Simulation summary

BiSbS3, Pb substituting for Bi in a sheet, 1 in 4; MACE-MPA-0 (machine-learned potential); energy of substitution: 0.0 eV
Hf3CN2 (P2/m), B substituting for N (site 2 of 3), 1 in 8; DFT-r2SCAN; energy of substitution: 2.3 eV
N4NbZr3 (Cmmm), C substituting for N (C_N) (next to 1 Nb and 5 Zr), 1 in 16; PET-MAD-S 1.6 (machine-learned potential); energy of substitution: 1.2 eV
Mo3S8W (Pmm2), Se substituting for S (Se_S) (site 3 of 4), 1 in 16; PBE+D3(BJ); energy of substitution: 0.6 eV
GeSi2C2Sn (P3m1), Ga substituting for Ge, 1 in 9; optB88-vdW (remark: doubtful: it includes the strain energy of another functional's geometry); energy of substitution: 0.0 eV
HfO8Ti2Zr (Imm2), Sb substituting for Ti (Sb_Ti) (site 1 of 2), 1 in 6; PET-OMat-S (machine-learned potential); energy of substitution: 5.1 eV
C5GeSi4 (I-4), In substituting for Ge (In_Ge), 1 in 4; optB88-vdW (remark: doubtful: it includes the strain energy of another functional's geometry); energy of substitution: 2.7 eV
OZr3 (R-3c), C substituting for O (C_O), 1 in 8; DFT-PBE; energy of substitution: 3.8 eV
GeN4Si2 (Imma), Bi substituting for Ge (Bi_Ge), 1 in 4; optB88-vdW (remark: doubtful: it includes the strain energy of another functional's geometry); energy of substitution: 6.1 eV
InN, Pb substituting for In (Pb_In), 1 in 18; rev-vdW-DF2 (remark: doubtful: it includes the strain energy of another functional's geometry); energy of substitution: 1.6 eV
beta-N4Si3, S substituting for N (S_N) (site 1 of 2), 1 in 16; MACE-MPA-0 (machine-learned potential); energy of substitution: 3.2 eV
N8Sn3Zr3 (R-3m), O substituting for N (O_N) (next to 3 Sn and 1 Zr), 1 in 16; DFT-PBE; energy of substitution: -2.0 eV
CdMgSSe (Pmm2), N substituting for S (N_S), 1 in 8; DFT-PBEsol; energy of substitution: 3.5 eV
TiO2 (P3121), F substituting for O, 1 in 18; DFT-r2SCAN; energy of substitution: 0.7 eV
AlAs, P substituting for As (P_As), 1 in 16; PET-OMat-S (machine-learned potential); energy of substitution: -0.3 eV
S4SnTi (P2/m), Hf substituting for Ti (Hf_Ti), 1 in 4; optB88-vdW (remark: doubtful: it includes the strain energy of another functional's geometry); energy of substitution: -0.9 eV
HfPtSi (Pnma), Al substituting for Si (Al_Si), 1 in 8; DFT-PBE; energy of substitution: 0.6 eV
HfZrVN3 (P3m1), Ti substituting for Zr, 1 in 4; DFT-PBEsol (remark: doubtful: the cells may differ in a second way, such as a distortion that only some of them made, so their differences needn't come from the stated change); energy of substitution: -0.1 eV
AgLi (R-3m), Zn substituting for Li (Zn_Li), 1 in 16; PET-OMat-S (machine-learned potential); energy of substitution: 0.0 eV
beta-HGaO2 (Pmn21), Ge substituting for Ga, 1 in 8; rSCAN (remark: doubtful: it includes the strain energy of another functional's geometry); energy of substitution: 3.0 eV
Pt3Se5Te (P31m), Ga substituting for Pt (Ga_Pt), 1 in 9; rev-vdW-DF2; energy of substitution: 0.1 eV
NbSe2Te2W (P-6m2), Ta substituting for W (Ta_W), 1 in 4; optB88-vdW (remark: doubtful: it includes the strain energy of another functional's geometry); energy of substitution: -0.7 eV
Ga2InN3 (P3m1), Ge substituting for Ga (Ge_Ga) (site 2 of 4), 1 in 12; MACE-MPA-0 (machine-learned potential); energy of substitution: 1.2 eV
NbMoSe4 (P-6m2), V substituting for Mo, 1 in 4; PBE+D3(BJ); energy of substitution: 0.1 eV